DFT results

compound & system & functional & remark & result \\
\hline
β-Si$_3$N$_4$ & Fe$_{\mathrm{i}}$ center, charge +2, spin 2, about Ci symmetry, nucleus: Si with 4 N at 1.72 to 1.78 Å, 3.47 Å from the atom with the most spin, mean of 2 alike, the 3rd highest in isotropic coupling's size of 3 such & PBEsol on HSE06 geometries & - & net spin on the atom (in its Voronoi cell) 0.003 electrons \\
the gas-phase dissociative electron attachment e⁻ + MgCp(NHMe) → MgCp + NHMe⁻ & - & PBE0-D3(BJ)//ωB97X-D3(BJ) & not checked against measurements & thermochemical threshold energy at 0 K 2.67 eV \\
Bi-doped Pbcn Hf$_{0.5}$Zr$_{0.5}$O$_2$ (12.5 cat.% Bi) with compensating O vacancies on 3.12% of O sites & stress-free, one quasi-random Hf14Zr14Bi4O62 cell & HSE06 on r2SCAN+rVV10 geometries & not checked against measurements & highest filled level relative to the polar Pca21 phase's (aligned at the anions) -0.14 eV; lowest empty level relative to the polar Pca21 phase's (aligned at the anions) 0.14 eV \\
one Ir atom on free-standing pristine monolayer GaS & - & rev-vdW-DF2 on r2SCAN+rVV10 geometries & the same calculation in r2SCAN+rVV10 missed its lab check & binding energy (at its deepest site, against the free atom, positive if bound) 5.77 eV; energy relative to the free atom (at the transition state for passing through) -3.23 eV \\
amorphous In-Ga-Zn oxide (In:Ga:Zn = 1:3:6) & Zn atom (bonded to 5 O; to 4 O without the defect; 2.51 Å from the defect) at interstitial H (charge +1; as a hydroxyl; nearest metals Zn at 2.4 Å, Zn at 2.5 Å, Zn at 2.6 Å, Zn at 2.8 Å and Zn at 2.9 Å) & r2SCAN & such values missed their lab check; a learned potential made the glass; includes a lasting rearrangement of the glass & quadrupole coupling C_Q of ⁶⁷Zn 21.2 MHz; field-gradient asymmetry η 0.65 \\
CH$_3$CHCH_ads → CH$_3$CCH_ads + H_ads on silicon-terminated tetragonal MoSi$_2$(112) & - & RPBE//rev-vdW-DF2 & the surface itself rearranges; the saddle is mainly another motion than the bond's breaking & activation barrier from the adsorbed reactant 1.92 eV \\
Si (Fd-3m) doped with 0.463 at.% substitutional Sb (2.3×10²⁰ cm⁻³) & periodic array of neutral dopants, at the undoped r2SCAN lattice, no spin-orbit coupling & r2SCAN & not checked against measurements & Fermi level above the conduction band edge (undoped host with as many electrons in jellium) 0.120 eV \\
a-HfO$_2$ slab with 6.7 surface OH per nm² & reaction O-H* + MoO2Cl2 → O-MoO2Cl* + HCl at a full inhibitor layer of trimethoxy(propyl)silane (bound by Si(nPr)(OMe)3 + H* → SiC5H13O2* + CH4O; 2.5 per nm²), less one molecule per cell,, 1.19 nm² cell, gas at 10 Pa & transition-state theory on r2SCAN+rVV10 & not checked against measurements; an unconfirmed saddle; one patch of a glass that a learned potential made; with estimated vibrations & Arrhenius activation energy of the reaction from the adsorbed state (400 °C) 0.83 eV; log10 of the prefactor of the reaction from the adsorbed state in s⁻¹ (400 °C) 13.2; log10 of the rate constant of the reaction from the adsorbed state in s⁻¹ (400 °C) 7.0; log10 of the reverse rate constant in s⁻¹ (400 °C) 11.3; log10 of the reaction probability per collision (400 °C) 0.0 \\
the first transition state in the aqueous cleavage of the Si-N bond of Si(CH3)(NH2)2-NHSiH3 (a cluster model of SiCN) by water & 3 further explicit waters, in pure water, associative path; at this point: Si-O forms & B3LYP-D4/C-PCM & - & Si-N distance (bond to the leaving group) 1.721 Å; magnitude of the imaginary frequency 144 cm-1; Si-O distance (forming bond) 2.481 Å; angle between the forming bond and the bond to the leaving group 79 degrees \\
aqueous half-reaction [Ce(H2O)9]⁴⁺ + e⁻ ⇌ [Ce(H2O)8]³⁺ + H2O & - & ωB97M-V/SMD//B3LYP-D4 with 12 explicit outer waters & the method's mean absolute error on like measurements is 0.19 V & standard reduction potential vs SHE 2.06 V \\
In$_2$S$_3$ monolayer (α-In$_2$Se$_3$ prototype) & uniform polarization reversal at fixed lattice & LDA & not checked against measurements & switching barrier 27.21 meV per 5-atom cell \\
gas-phase dissociative ionization e⁻ + SiH2(OMe2) → SiH(OMe2) + H⁺ + 2 e⁻ & - & PBE0-D3(BJ)//ωB97X-D3(BJ) & not checked against measurements & thermochemical threshold energy at 0 K 16.79 eV \\